Simulation summary

Formula  Symmetry  Case  Method  Remark  Result
PbCd2SSe2  P-3m1  (0001)-plane biaxial strain: +2.4%  DFT-PBE  -  E_strain 7.629 meV/atom; average in-plane stress (tensile positive) 2.027 GPa
potassium lanthanum tin oxide KLaSn2O6  P4/mmm  (001)-plane biaxial strain: +1.5%  DFT-PBE  -  E_strain 4.959 meV/atom; average in-plane stress (tensile positive) 3.976 GPa
barium zirconium titanium oxide Ba2ZrTiO6  P4/mmm  uniaxial [110] strain of -1.5%  MACE-MPA-0 (machine-learned potential)  -  E_strain 2.380 meV/atom; uniaxial stress (tension positive) -3.575 GPa
SnO2  -  sheet, +1% uniaxial strain in its plane, at right angles to a shortest lattice vector  DFT-PBE  -  E_strain 0.951 meV/atom; 2D uniaxial stress σ (positive in tension) 1.187 N/m
strontium zirconium hafnium oxide Sr3ZrHf2O9  P4/mmm  -2.25% (110) biaxial strain, out-of-plane dimension fixed  MACE-MPA-0 (machine-learned potential)  -  E_strain 18.43 meV/atom; average in-plane stress (tensile positive) -9.603 GPa
indium gallium arsenide InGa5As6  Pmm2  [001]–[100] shear strain: +4.5%  GFN1-xTB (tight binding)  -  E_strain 5.115 meV/atom; σ_shear 1.548 GPa
Al4P2AsSb  Pmm2  uniaxial [010] strain of +2%  PBE+D3  -  E_strain 3.068 meV/atom; uniaxial stress (tension positive) 2.095 GPa
hafnium vanadium platinum silicide Hf2VPtSi4  Pm  ε = +2% along [100], all other strain components zero  PET-MAD-S 1.6 (machine-learned potential)  -  E_strain 4.752 meV/atom; uniaxial stress (tension positive) 4.662 GPa
ordered Ge0.5Si2.5N4  I-4  +4.5% (100) biaxial strain, out-of-plane dimension fixed  DFT-PBEsol  -  E_strain 64.43 meV/atom; average in-plane stress (tensile positive) 21.40 GPa
titanium tantalum niobium carbide TiTa2NbC4  Cmmm  +1.6% (001) biaxial strain, out-of-plane dimension fixed  MACE-MPA-0 (machine-learned potential)  -  E_strain 13.49 meV/atom; average in-plane stress (tensile positive) 11.82 GPa
cesium palladium fluoride CsPd2F5  Imma  +2.25% (001) biaxial strain, out-of-plane dimension fixed  PET-MAD-S 1.6 (machine-learned potential)  -  E_strain 5.433 meV/atom; average in-plane stress (tensile positive) 2.102 GPa
intermetallic NbW2  I4/mmm  +1.6% (001) biaxial strain, out-of-plane dimension fixed  DFT-PBE  doubtful  E_strain 14.61 meV/atom
cobalt nickel silicide Co3NiSi4  R3  uniaxial [1-100] strain of -1.5%  MACE-MPA-0 (machine-learned potential)  -  E_strain 2.314 meV/atom; uniaxial stress (tension positive) -4.596 GPa
lanthanum copper oxyselenide  P4/nmm  (001)-plane biaxial strain: +2%  DFT (LDA)  -  E_strain 6.252 meV/atom
hafnium niobium oxide HfNbO4  P-4m2  uniaxial [100] strain of -4.5%  MACE-MPA-0 (machine-learned potential)  -  E_strain 13.34 meV/atom; uniaxial stress (tension positive) -8.320 GPa
FeCo3  P4/mmm  +2% biaxial strain in the (001) plane  MEAM (force field)  -  E_strain 9.475 meV/atom; average in-plane stress (tensile positive) 2.191 GPa
KIr4O8  I4/m  -1% biaxial strain in the (001) plane  PET-OMAD-S (machine-learned potential)  -  E_strain 1.532 meV/atom; average in-plane stress (tensile positive) -2.018 GPa
pyrochlore silver tantalate  Fd-3m  (110)-plane biaxial strain: +1.2%  MACE-MPA-0 (machine-learned potential)  -  E_strain 3.066 meV/atom; average in-plane stress (tensile positive) 2.777 GPa
MoSe2  -  sheet, -1.5% biaxial strain in its plane  DFT-PBEsol  -  E_strain 7.021 meV/atom; average in-plane stress (tensile positive) -2.263 N/m
zinc-blende cuprous chloride  F-43m  ε = +2% along [001], all other strain components zero  RPBE  -  E_strain 0.759 meV/atom; uniaxial stress (tension positive) 0.888 GPa
fluorite-type CoSi2  Fm-3m  +1.5% biaxial strain in the (001) plane  PET-OMAD-S (machine-learned potential)  -  E_strain 4.981 meV/atom; average in-plane stress (tensile positive) 4.206 GPa
CaCH2O3Cl  C2/m  (001)-plane biaxial strain: -1%  SevenNet-l3i5 (machine-learned potential)  -  E_strain 1.006 meV/atom; average in-plane stress (tensile positive) -1.297 GPa
Ni8GeSi7  Pm  -2% biaxial strain in the (100) plane  MACE-MPA-0 (machine-learned potential)  -  E_strain 7.949 meV/atom; average in-plane stress (tensile positive) -5.327 GPa
HfSnO4  Cmmm  +1.2% uniaxial strain along [001]  DFT-PBEsol  -  E_strain 1.790 meV/atom; uniaxial stress (tension positive) 3.999 GPa
intermetallic Ca2Pb3Sn3  P-4m2  +1.5% (001) biaxial strain, out-of-plane dimension fixed  DFT-PBEsol  -  E_strain 3.540 meV/atom; average in-plane stress (tensile positive) 1.404 GPa
ZrN  P63/mmc  -1% uniaxial strain along [0001]  SevenNet-l3i5 (machine-learned potential)  -  E_strain 1.504 meV/atom; uniaxial stress (tension positive) -3.934 GPa
zinc(II) selenide  P4/nmm  +3% (001) biaxial strain, out-of-plane dimension fixed  PBE+D3(BJ)  -  E_strain 10.99 meV/atom; average in-plane stress (tensile positive) 2.715 GPa
intermetallic Mg10ZnPb  P-62m  +1.5% (0001) biaxial strain, out-of-plane dimension fixed  SevenNet-0 (machine-learned potential)  -  E_strain 2.508 meV/atom; average in-plane stress (tensile positive) 1.141 GPa
bismuth telluride chloride  -  2D slab, uniaxial Δa/a0 = -0.8%, with a the shortest lattice vector  PBE+D3  -  E_strain 0.289 meV/atom; 2D uniaxial stress σ (positive in tension) -0.221 N/m
Ga7P4As2Sb  R3m  ε = +1.5% along [0001], all other strain components zero  PET-OMAD-S+D3(BJ) (machine-learned potential)  -  E_strain 2.188 meV/atom; uniaxial stress (tension positive) 2.155 GPa
ordered Zr0.125Ti0.875N  P2/m  uniaxial [001] strain of +1.2%  GFN1-xTB (tight binding)  -  E_strain 1.456 meV/atom; uniaxial stress (tension positive) 3.444 GPa
LaYAl2O6  I-42m  -3% uniaxial strain along [001]  MACE-MPA-0 (machine-learned potential)  -  E_strain 8.815 meV/atom; uniaxial stress (tension positive) -8.907 GPa